First-principles data

| compound | space group | functional | result |
|---|---|---|---|
| Ca$_{2}$HfPt$_{7}$P$_{3}$ | #119 | DFT (r2SCAN) | elastic constant (C11) 234 GPa; elastic constant (C12) 119 GPa; elastic constant (C13) 130 GPa; elastic constant (C33) 254 GPa; elastic constant (C44) 60.2 GPa; elastic constant (C66) 49.3 GPa |
| RbSm$_{3}$F$_{10}$ | #225 | DFT (r2SCAN) | elastic constant (C11) 140 GPa; elastic constant (C12) 64.4 GPa; elastic constant (C44) 45.5 GPa |
| YNi$_{9}$Si$_{3}$ | #12 | DFT (r2SCAN) | elastic constant (C46) -3.9 GPa |
| Sc2GaGe | P21/m | DFT (r2SCAN) | elastic constant (C46) 16.7 GPa |
| NbSbO4 | Pnna | DFT (r2SCAN) | elastic constant (C11) 193 GPa; elastic constant (C12) 34.2 GPa; elastic constant (C13) 49.7 GPa; elastic constant (C22) 194 GPa; elastic constant (C23) 46.9 GPa; elastic constant (C33) 131 GPa |
| Sc$_{3}$RhPd$_{2}$Sn$_{3}$ | #189 | DFT (r2SCAN) | elastic constant (C11) 210 GPa; elastic constant (C12) 94.8 GPa; elastic constant (C13) 87.0 GPa; elastic constant (C33) 142 GPa; elastic constant (C44) 65.2 GPa |
| MgMn$_{3}$Cl$_{8}$ | #166 | r2SCAN+U+rVV10 | elastic constant (C11) 70.3 GPa; elastic constant (C12) 21.2 GPa; elastic constant (C13) 9.7 GPa; elastic constant (C33) 25.7 GPa; elastic constant (C44) 6.4 GPa; elastic constant (C14) 1.7 GPa |
| Y$_{2}$Te$_{4}$SO$_{14}$ | #2 | DFT (r2SCAN) | elastic constant (C11) 160 GPa; elastic constant (C12) 27.3 GPa; elastic constant (C13) 21.4 GPa; elastic constant (C22) 72.2 GPa; elastic constant (C23) 42.9 GPa; elastic constant (C33) 92.0 GPa |
| Mg$_{3}$Pd$_{2}$Ga$_{4}$ | #12 | DFT (r2SCAN) | elastic constant (C11) 133 GPa; elastic constant (C12) 58.1 GPa; elastic constant (C13) 71.1 GPa; elastic constant (C22) 151 GPa; elastic constant (C23) 75.8 GPa; elastic constant (C33) 106 GPa |
| AuAsTe$_{2}$ | #3 | r2SCAN+rVV10 | elastic constant (C44) 8.2 GPa; elastic constant (C55) 2.4 GPa; elastic constant (C66) 13.7 GPa; elastic constant (C15) 2.3 GPa; elastic constant (C25) -0.9 GPa; elastic constant (C35) 4.7 GPa |
| TbFeGe$_{2}$ | #11 | DFT (r2SCAN) | elastic constant (C46) -0.5 GPa |
| C$_{26}$H$_{28}$CoN$_{4}$O$_{12}$ | #2 | r2SCAN+rVV10 | elastic constant (C44) 14.1 GPa; elastic constant (C55) 9.7 GPa; elastic constant (C66) 21.0 GPa; elastic constant (C14) 7.0 GPa; elastic constant (C15) -1.5 GPa; elastic constant (C16) -6.5 GPa |
| HgBiAs | #63 | r2SCAN+rVV10 | elastic constant (C11) 82.3 GPa; elastic constant (C12) 50.5 GPa; elastic constant (C13) 8.0 GPa; elastic constant (C22) 61.4 GPa; elastic constant (C23) 2.5 GPa; elastic constant (C33) 126 GPa |
| Ba2HoTaO6 | Fm-3m | DFT (r2SCAN) | elastic constant (C11) 315 GPa; elastic constant (C12) 75.9 GPa; elastic constant (C44) 77.0 GPa |
| BaSr$_{6}$Mg | #38 | DFT (r2SCAN) | elastic constant (C11) 19.7 GPa; elastic constant (C12) 8.1 GPa; elastic constant (C13) 11.2 GPa; elastic constant (C22) 24.6 GPa; elastic constant (C23) -0.1 GPa; elastic constant (C33) 26.8 GPa |
| KCeP$_{4}$O$_{12}$ | #4 | r2SCAN+U | elastic constant (C46) -2.7 GPa |
| Sc$_{6}$Ge$_{2}$AsS$_{3}$ | #12 | DFT (r2SCAN) | elastic constant (C11) 193 GPa; elastic constant (C12) 40.1 GPa; elastic constant (C13) 36.1 GPa; elastic constant (C22) 160 GPa; elastic constant (C23) 66.2 GPa; elastic constant (C33) 167 GPa |
| La$_{2}$Mg$_{4}$NiIr | #38 | DFT (r2SCAN) | elastic constant (C11) 80.5 GPa; elastic constant (C12) 57.7 GPa; elastic constant (C13) 31.9 GPa; elastic constant (C22) 80.5 GPa; elastic constant (C23) 50.9 GPa; elastic constant (C33) 92.7 GPa |
| Ru$_{4}$Al$_{3}$Si | #166 | DFT (r2SCAN) | elastic constant (C11) 408 GPa; elastic constant (C12) 159 GPa; elastic constant (C13) 147 GPa; elastic constant (C33) 421 GPa; elastic constant (C44) 121 GPa; elastic constant (C14) -4.7 GPa |
| SrPdAs$_{2}$ | #63 | DFT (r2SCAN) | elastic constant (C11) 103 GPa; elastic constant (C12) 53.0 GPa; elastic constant (C13) 52.8 GPa; elastic constant (C22) 131 GPa; elastic constant (C23) 64.8 GPa; elastic constant (C33) 120 GPa |
| SrBiCuTe$_{3}$ | #11 | r2SCAN+rVV10 | elastic constant (C11) 48.1 GPa; elastic constant (C12) 27.6 GPa; elastic constant (C13) 29.0 GPa; elastic constant (C22) 83.6 GPa; elastic constant (C23) 17.6 GPa; elastic constant (C33) 61.1 GPa |
| Sr$_{8}$Mn$_{2}$FeN$_{8}$ | #12 | DFT (r2SCAN) | elastic constant (C11) 102 GPa; elastic constant (C12) 38.5 GPa; elastic constant (C13) 39.0 GPa; elastic constant (C22) 144 GPa; elastic constant (C23) 43.4 GPa; elastic constant (C33) 114 GPa |
| CaMnGeO4 | Pnma | r2SCAN+U | elastic constant (C44) 47.8 GPa; elastic constant (C55) 51.2 GPa; elastic constant (C66) 41.0 GPa |
| CoPd$_{3}$Ge$_{4}$ | #6 | DFT (r2SCAN) | elastic constant (C11) 218 GPa; elastic constant (C12) 123 GPa; elastic constant (C13) 93.8 GPa; elastic constant (C22) 152 GPa; elastic constant (C23) 107 GPa; elastic constant (C33) 193 GPa |
| CuAlTeSe | #24 | DFT (r2SCAN) | elastic constant (C44) 38.7 GPa; elastic constant (C55) 39.2 GPa; elastic constant (C66) 39.0 GPa |
| thallium triborate | #15 | DFT (r2SCAN) | elastic constant (C46) -46.6 GPa |
| Y$_{2}$CrTiO$_{6}$ | #14 | r2SCAN+U | elastic constant (C11) 299 GPa; elastic constant (C12) 159 GPa; elastic constant (C13) 121 GPa; elastic constant (C22) 337 GPa; elastic constant (C23) 149 GPa; elastic constant (C33) 313 GPa |
| BiCr2SbO8 | Cmmm | r2SCAN+U | elastic constant (C44) 106 GPa; elastic constant (C55) 115 GPa; elastic constant (C66) 42.6 GPa |
| lithium orthosilicate | #63 | DFT (r2SCAN) | elastic constant (C11) 186 GPa; elastic constant (C12) 50.3 GPa; elastic constant (C13) 59.6 GPa; elastic constant (C22) 177 GPa; elastic constant (C23) 57.4 GPa; elastic constant (C33) 185 GPa |
| Fe5Rh | C2/m | DFT (r2SCAN) | elastic constant (C11) 275 GPa; elastic constant (C12) 153 GPa; elastic constant (C13) 136 GPa; elastic constant (C22) 275 GPa; elastic constant (C23) 147 GPa; elastic constant (C33) 304 GPa |
| Sc3Co2Ge7 | Cmmm | DFT (r2SCAN) | elastic constant (C44) 25.3 GPa; elastic constant (C55) 47.9 GPa; elastic constant (C66) 30.6 GPa |
| SmZn$_{12}$ | #139 | DFT (r2SCAN) | elastic constant (C11) 201 GPa; elastic constant (C12) 32.6 GPa; elastic constant (C13) 58.4 GPa; elastic constant (C33) 149 GPa; elastic constant (C44) 62.9 GPa; elastic constant (C66) 52.3 GPa |